{"formula": "SrCuGe", "sg": "P-6m2", "case": "neutral He interstitial, 24-atom cell", "xc": "PBEsol", "remark": "doubtful", "average DOS within approximately ±0.4 eV of the Fermi level [states/eV per atom]": 0.550}
{"formula": "Fe1 Pd1 Rh1", "sg": "P4/nmm", "case": "(110) slab, 3.8 Å slab", "xc": "HSE06", "remark": "doubtful: it includes the strain energy of another functional's geometry", "surface formation energy [J/m2]": 1.79}
{"formula": "InGaP2", "sg": "P3m1", "case": "(11-20) surface, 6.0 Å film", "xc": "PBEsol", "electron affinity (EA) [eV]": 4.50}
{"formula": "Al6 Fe1 Zn2", "sg": "P-62m", "xc": "r²SCAN", "average DOS within approximately ±0.4 eV of the Fermi level [states/eV per atom]": 0.374}
{"formula": "Ag1 Ga1 Zn1", "sg": "P3m1", "case": "(11-20) slab, 5.8 Å slab", "xc": "r²SCAN", "surface formation energy [J/m2]": 0.77}
{"formula": "Ir1 Sn2", "sg": "Fm-3m", "xc": "HSEsol", "average DOS within approximately ±0.2 eV of the Fermi level [states/eV per atom]": 0.353, "Fermi-surface average of vF [10⁵ m/s]": 9.194}
{"formula": "CsCl-type RuSi", "sg": "Pm-3m", "case": "Mn substituting for Ru, 1 in 16", "xc": "r2SCAN+rVV10", "average DOS within approximately ±0.4 eV of the Fermi level [states/eV per atom]": 0.132}
{"formula": "Mn1 O4 Rb1", "sg": "Pnma", "case": "(001) slab, 7.6 Å slab", "xc": "r2SCAN+SOC", "remark": "doubtful: it includes the strain energy of another functional's geometry", "surface formation energy [J/m2]": 0.14}